{"formula": "trigonal palladium diselenide (PdSe2)", "sg": "P-3m1", "case": "in the PdTe2 lattice", "xc": "DFT-LDA", "average DOS within approximately ±0.2 eV of the Fermi level [states/eV per atom]": 0.499, "average Fermi velocity [10⁵ m/s]": 3.843}
{"formula": "orthorhombic Zr2Co2Ag", "sg": "Immm", "case": "(001) plane strained biaxially by +1.5%", "xc": "DFT (PBEsol)", "average DOS within approximately ±0.2 eV of the Fermi level [states/eV per atom]": 0.867, "spin polarisation of the electronic states near the Fermi level [%]": -7.05, "maximum local spin moment [μ_B]": 0.322, "E(ε) − E(0) [meV atom⁻¹]": 4.771, "average in-plane stress (σxx + σyy)/2 (tensile > 0) [GPa]": 3.066}
{"formula": "tetragonal TiPtRu2", "sg": "P4/mmm", "xc": "DFT (PBEsol)", "average DOS within approximately ±0.2 eV of the Fermi level [states/eV per atom]": 1.022, "average Fermi velocity [10⁵ m/s]": 4.100, "Hill shear modulus [GPa]": 145.6, "E_VRH [GPa]": 371.9, "c11 [GPa]": 408.4, "c12 [GPa]": 210.0}
{"formula": "WAu2Ag", "sg": "P4/mmm", "xc": "AM05", "average DOS within approximately ±0.2 eV of the Fermi level [states/eV per atom]": 0.562, "average Fermi velocity [10⁵ m/s]": 5.343}